Computed values

Mo(C6H6)2 adsorbed on a full inhibitor layer of butanethiol (bound by BuSH → C4H9* + S* + ½ H2; 2.7 per nm²), less one molecule per cell, on clean W(110) (1.48 nm² surface unit cell) was studied in r2SCAN+rVV10 (remark: not checked against measurements; a structure isn't fully relaxed; the inhibitors move aside, over an unknown barrier), where its molecular adsorption energy (negative if bound) equals -2.64 eV.
the surface step CCN(ads) → C2(ads) + N(ads) on CsCl-structured RuSi(110) with mixed Ru/Si termination was studied in r2SCAN+rVV10//rev-vdW-DF2 (remark: not checked against measurements), where its reaction energy at infinite separation of the adsorbed species equals 0.50 eV.
Within LDA, Ruddlesden-Popper Ca3Ti2O7 (stress-free, space group Cmc21, the ideal Ruddlesden-Popper cell's axes a ≤ b, single domain at 0 K and fixed strain) (remark: the same calculation in r2SCAN+rVV10 missed its lab check; the cell is polar, so this may be a frozen ferroelectric's response) is found to have an a-axis static dielectric constant of 75.5, a zero-frequency dielectric constant for E ∥ b of 75.5 and a static dielectric constant along c of 24.6.
Within HSE06, the H_i–P_Si center in 4H-CSi in P6_3mc (at the h site of Si, total magnetic moment 0 μ_B for q = +2 and 1 μ_B for q = +1, metastable configuration for q = +2) (remark: one charge is never the lowest (negative U); the pair isn't bound at some charges) is found to have a generalised configuration coordinate offset ΔQ between the +2 and +1 charge states of 4.11 amu^½ Å and a max. atomic displacement, +2/+1 of 1.38 Å.
S on O's site in HfZrO4 in Cmmm (on the 4j site with 2 Hf + 1 Zr neighbours at a mean 2.10 Å, in the growth that favours it most, with chemical potentials relative to the elements of -0.11 eV for S and -2.95 eV for O) was studied in r2SCAN with HSE06 band edges (remark: an unsure finite-size correction; the host itself is unstable; the chemical potentials are unsure; not checked against measurements), where its ΔEf(q = +6) with the Fermi energy at the VBM equals -9.07 eV.
Si–H bond breaking by F⁻ attack on Si(GeH3)2F-H in water (cluster model for SiGe) (explicit solvation by 3 further H2O, 1 mol dm⁻³ etchant, by an associative mechanism) was studied in PBE0-D3(BJ)/SMD//B3LYP-D4 (remark: this method missed its lab check; no saddle was found, so a constrained structure stands in for it), where its free energy of the Si–F bond-forming transition state TS1 relative to the isolated reactants at 25 °C equals 33.8 kJ/mol.
Within LAK on r2SCAN geometries, an O atom (bonded to 2 In and 2 Ga; 3.69 Å from the defect) at an O vacancy (charge +2; the missing O was bonded to 3 In and 1 Zn; nearest metals Zn at 2.1 Å, In at 2.4 Å, In at 2.7 Å, In at 2.8 Å and Ga at 3.2 Å) in amorphous InGaZnO_x (In/Ga/Zn molar ratio 4/1/1) (remark: such values missed their lab check; a learned potential made the glass; includes a lasting rearrangement of the glass) is found to have a ¹⁷O quadrupolar coupling constant C_Q of 3.24 MHz.
An O atom (bonded to 3 Ga; 2.32 Å from the defect) at an O vacancy holding one H (charge -1; as H on metal; the missing O was bonded to 4 Ga; nearest metals Ga at 1.2 Å, Ga at 1.5 Å, Ga at 3.2 Å, Ga at 3.4 Å and Ga at 3.4 Å) in non-crystalline Ga2O3 was studied in LAK on r2SCAN geometries (remark: such values missed their lab check; a learned potential made the glass; metals trap two of the electrons, and in HSE06 such forms are almost never as stable as charge +1), where its ¹⁷O quadrupolar coupling constant C_Q equals 2.19 MHz.